Calculated properties

Task: estimate the transition-state theory on rev-vdW-DF2//r2SCAN+rVV10 (no better than guessing on published processes) result for the initial uptake of MoCl5 after the inhibitor acetylacetone (enol) (100 Pa; a full layer wherever it stays) on bare Co(0001) vs. a-SiO2 (4.1 OH/nm²) (P_prec = 10 Pa) (remark: this method missed its lab check on sticking probabilities; first steps on ideal surfaces, not a film's selectivity; one patch of a glass that a learned potential made; the slab has a lower form; this approach missed its lab check on selectivity; uptake on Co(0001) is rough; uptake on SiO2 may be too low).
Answer: log10 of the ratio of the uptake rate on Co(0001) to that on SiO2 at 550 °C 2.8